DFT (r2SCAN) gives monoclinic Sc$_{6}$SiS$_{5}$ (C2/m, #12) an electron-phonon coupling strength of 0.39, a proportion of the total e-ph coupling strength λ carried by the three lowest-lying branches of 12 %, a critical temperature for superconductivity of 0.35 K, an anisotropic superconducting transition temperature of 0.43 K, a McMillan T$_{c}$ of 0.40 K and an Allen–Dynes T$_{c}$ of 0.40 K.

DFT (r2SCAN) gives hexagonal Mg$_{3}$FeAl$_{9}$Si$_{5}$ (P$\bar{6}$2m, #189) a 298 K rms displacement ⟨u_c²⟩^(1/2) of magnesium atoms of 0.102 Å, a root-mean-square displacement of magnesium perpendicular to the c axis at 298 K of 0.111 Å, a 298 K rms displacement ⟨u_c²⟩^(1/2) of iron atoms of 0.062 Å, a root-mean-square displacement of iron perpendicular to the c axis at 298 K of 0.060 Å, a 298 K rms displacement ⟨u_c²⟩^(1/2) of aluminum atoms of 0.104 Å and a root-mean-square displacement of aluminum perpendicular to the c axis at 298 K of 0.099 Å.

r2SCAN+rVV10 gives monoclinic SiSe (C2, #5) (remark: has imaginary modes; without LO-TO splitting) an ω$_{max}$(Γ) of 518 cm⁻¹.

DFT (r2SCAN) predicts that SrOs2P2 (I4/mmm) has a shortest Os–P bond length of 2.33 Å and a shortest Sr–P bond length of 3.33 Å.

r2SCAN + spin-orbit coupling gives p-type carriers in monoclinic YSc$_{5}$N$_{6}$ (C2/m, #12) (remark: The undoped crystal's own electrons and holes change the coefficient by 10 μV/K or more up to 10¹⁹ per cm³ at 600 K and up to 10²⁰ at 900 K, and the second set's often at heavier doping and lower temperature too. Those values, of which some even have their sign reversed, hang on the gap, and on giving electrons and holes the same relaxation time. r2SCAN usually makes a gap too narrow. HSE06 gives these bands a gap of 0.94 eV) a thermoelectric power (TEP) at 900 K with doping of 1e+18 per cubic centimetre of -83 uV/K, a thermoelectric power (TEP) at 900 K with doping of 1e+19 per cubic centimetre of 71 uV/K, a thermoelectric power (TEP) at 900 K with doping of 1e+20 per cubic centimetre of 247 uV/K and a thermoelectric power (TEP) at 900 K with doping of 1e+21 per cubic centimetre of 103 uV/K.

r2SCAN + spin-orbit coupling predicts that tetragonal InAlTe$_{2}$ (I4/mcm, #140) (remark: The undoped crystal's own electrons and holes change the coefficient by 10 μV/K or more up to 10¹⁹ per cm³ at 300 K, up to 10¹⁹ at 600 K and up to 10²⁰ at 900 K, and the second set's often at heavier doping and lower temperature too. Those values hang on the gap, and on giving electrons and holes the same relaxation time. r2SCAN usually makes a gap too narrow. HSE06 gives these bands a gap of 0.18 eV) has an intrinsic thermopower at room temperature of 70 uV/K, an intrinsic thermopower at 600 K of 39 uV/K and an intrinsic thermopower at 900 K of 14 uV/K.

DFT (r2SCAN) gives SrGeOS (Pbcm) a maximum polar-mode LO frequency ω$_{LO}$ of 647 cm⁻¹.

DFT (r2SCAN) predicts that triclinic Er$_{2}$(C$_{2}$O$_{4}$)(HPO$_{3}$)$_{2}$·4H$_{2}$O (P$\bar{1}$, #2) has a maximum polar-mode LO frequency ω$_{LO}$ of 3700 cm⁻¹.

DFT (r2SCAN) predicts that tetragonal HfZrON$_{2}$ (I4mm, #107) has a stiffness matrix element C$_{11}$ of 201 GPa, a stiffness matrix element C$_{12}$ of 140 GPa, a stiffness matrix element C$_{13}$ of 129 GPa, a stiffness matrix element C$_{33}$ of 277 GPa, a stiffness matrix element C$_{44}$ of 20.1 GPa and a stiffness matrix element C$_{66}$ of 133 GPa.

DFT (r2SCAN) gives K2PbP4O12 (I-4) a maximum TSM electromechanical coupling k² of 9.2 %, a maximum clamped-film piezoelectric constant e$_{31}$,f of 0.61 C/m² and a maximum piezoelectric energy-harvesting figure of merit (FOM) of 3.8 GPa.

r2SCAN+rVV10 predicts that tetragonal Hf$_{3}$Te$_{2}$ (I4/mmm, #139) (at 300 K) has a frequency at 50% cumulative lattice thermal conductivity of 49 cm⁻¹ and a frequency at 90% cumulative lattice thermal conductivity of 118 cm⁻¹.

DFT (r2SCAN) predicts that tetragonal FeON (I4/mmm, #139) has a vibrational free energy F$_{vib}$ at T = 50 K of 72 meV per atom, a vibrational free energy F$_{vib}$ at T = 100 K of 71 meV per atom, a vibrational free energy F$_{vib}$ at T = 200 K of 62 meV per atom, a vibrational free energy F$_{vib}$ at T = 298 K of 46 meV per atom, a vibrational free energy F$_{vib}$ at T = 600 K of -42 meV per atom and a vibrational free energy F$_{vib}$ at T = 1000 K of -213 meV per atom.